HSE predicts that HfTiPdCu (P4mm) has a calculated band gap of 0.0 eV.
HSE predicts that lithium incorporated on the tantalum sublattice (Li(Ta)) in TaS2 (tantalum disulfide) (#166) (1-in-8 replacement) (remark: doubtful: it includes the strain energy of another functional's geometry) has a substitution energy E_sub of 1.4 eV.
GGA-PBEsol predicts that the (110) surface of Fe4Ge (I4/m) (13.1 Å film) has a mean nearest-neighbour distance of 2.410 Å, a film thickness measured between the outermost atomic centers of 12.15 Å and a smallest interatomic separation of 2.341 Å.
GGA-PBEsol gives Pd5Al6 (C2/m) (remark: doubtful: it relaxed to a cell whose proportions differ from the given one's by over 8%; without LO-TO splitting) a highest optical phonon frequency at Γ of 343 1/cm.
mBEEF gives RbIrPoO6 (#149) a total magnetic moment per atom of 0.2 μB per atom.
r²SCAN predicts that the (11-20) surface of CoPdNi4 (P3m1) (7.6 Å film) has a D(E) averaged from about 0.2 eV below to about 0.2 eV above EF of 1.005 states/eV per atom, a spin polarization near the Fermi level of -70.34 % and a maximum atom-resolved spin moment of 2.051 μB.
HSE12s+SOC predicts that the (100) surface of Al5AsSb4 (Imm2) (4.3 Å film) (remark: doubtful: it includes the strain energy of another functional's geometry) has a surface formation energy of 0.5 J m-2.
DFT-LDA predicts that a two-dimensional crystal of CaMnCl6 (#5) (number of layers: 1) (remark: doubtful: it includes the strain energy of another functional's geometry) has a heat of formation of -1.6 eV/atom.
r2SCAN+rVV10 gives a two-dimensional crystal of HfTaSe (#129) (number of layers: 1) (remark: doubtful) a D(E) averaged from about 0.2 eV below to about 0.2 eV above EF of 0.610 states/eV per atom.
HSE gives the (110) face of La2AuGe (#225) (10.5 Å thick film) a workfunction of 2.9 eV.
PET-MAD-S 1.6 (machine-learned potential) gives CsLi2Sb (#59) a heat of formation of -0.7 eV/atom.
r²SCAN gives Mg2NiO4 (#65) a heat of formation of -2.2 eV/atom.
GGA-PBEsol predicts that neutral magnesium on the cadmium site (Mg(Cd)) (next to 3 S and 1 Se) in MgCd4S3Se2 (#1) (30-atom supercell, referenced to the pure elements) has a defect formation energy of -1.5 eV.
mBEEF predicts that cadmium incorporated on the magnesium sublattice (Cd(Mg)) (next to 3 Ir and 5 Rh) in Mg4IrRh3 (#166) (1-in-16 replacement) has a D(E) averaged from about 0.4 eV below to about 0.4 eV above EF of 0.672 states/eV per atom.
GGA-PBEsol predicts that AgBiW2O8 (silver bismuth tungstate) (#12) has a unit cell dimension a of 10.21 Å, a unit-cell parameter b of 11.11 Å and a lattice constant c of 7.237 Å.
BLYP+U+SOC gives Eu2Zn4Si3Ge (#38) a D(E) averaged from about 0.4 eV below to about 0.4 eV above EF of 0.269 states/eV per atom, a maximum atom-resolved spin moment of 6.695 μB and a max. abs. orbital moment on a single atom of 0.036 μB.
r²SCAN predicts that the (110) face of Y3Pt2Si3 (#63) (7.8 Å thick film) has a mean nearest-neighbour distance of 2.579 Å, a film thickness measured between the outermost atomic centers of 6.824 Å and a smallest interatomic separation of 2.397 Å.
HISS gives the (101) surface of CaSc4Zn5 (P4/mmm) (13.2 Å film) a workfunction of 3.5 eV.
HSE gives CsRbLi2Cd2Te4 (#21) a heat of formation of -1.0 eV/atom.
PBEsol+DMFT predicts that copper incorporated on the rhodium sublattice (Cu(Rh)) in ZrRhAs (#62) (doped with 25% copper) has a max. long-lived d moment (PM state) of 0.043 μB and a max. d-shell μ_inst of 1.191 μB.
GGA-PBEsol gives HfPd2Cu (#59) a D(E) averaged from about 0.4 eV below to about 0.4 eV above EF of 0.408 states/eV per atom.
DFT-LDA gives the (100) face of Ba2Bi2S5 (#12) (11.8 Å thick film) (remark: doubtful: it includes the strain energy of another functional's geometry) a surface formation energy of 0.4 J m-2.
MS1 predicts that MgTi4InN2 (#187) has a D(E) averaged from about 0.4 eV below to about 0.4 eV above EF of 0.522 states/eV per atom.
r²SCAN gives lithium incorporated on the magnesium sublattice (Li(Mg)) in ordered Mg0.5Hg0.5Te (#156) (1-in-9 replacement) a unit cell dimension a of 4.588 Å, a lattice constant c of 7.540 Å, an average distance from the impurity site to the 4 nearest atoms of 2.743 Å and a lattice volume change on a per-atom basis of -0.816 %.
HSEsol predicts that the (001) surface of RhCo3Ni2Al6 (C2/m) (12.2 Å film) has a calculated band gap of 0.0 eV.
GGA-PBEsol gives Zn4SeSTe2 (#82) a harmonic mean of the directional hole effective masses of 0.251 m₀, a G_VRH of 27.41 GPa, a Young's modulus (Voigt–Reuss–Hill average) of 71.33 GPa, a maximum zone-centre phonon frequency ω_max of the modelled cell of 289.6 1/cm, a mixing energy relative to Zn2SeTe and Zn2STe in the I-42d structure of 1.176 meV/atom and a Poisson's ratio (Hill) of 0.301.
WC predicts that Ta3V8Au (#156) has a D(E) averaged from about 0.4 eV below to about 0.4 eV above EF of 1.035 states/eV per atom.
MS1 predicts that a neutral In vacancy in InAl3P3Sb (R3m) (32-atom cell) (remark: doubtful: the moment doesn't fit the electron count, so bands are partly filled on this k-mesh) has a calculated maximum gap around the Fermi energy of 1.056 eV and a calculated energy gap between occupied and unoccupied states of 0.000 eV.
r²SCAN gives tungsten incorporated on the germanium sublattice (W(Ge)) in chalcopyrite zinc germanium phosphide (#122) (1-in-10 replacement) a calculated maximum gap around the Fermi energy of 0.516 eV and a calculated energy gap between occupied and unoccupied states of 0.290 eV. When undoped ZnGeP2 (chalcopyrite, I-42d) is measured, the band gap is 2.2 eV (298 K).
r²SCAN predicts that the (11-20) surface of BaLaAl2Ge2 (P-3m1) (6.4 Å film) has a D(E) averaged from about 0.2 eV below to about 0.2 eV above EF of 0.574 states/eV per atom.
HSE predicts that CrGeO4 (#109) has a total magnetic moment per atom of 0.3 μB per atom.
GGA-PBEsol gives the (100) face of KCuFCl2 (#140) (13.9 Å thick film) a workfunction of 6.4 eV.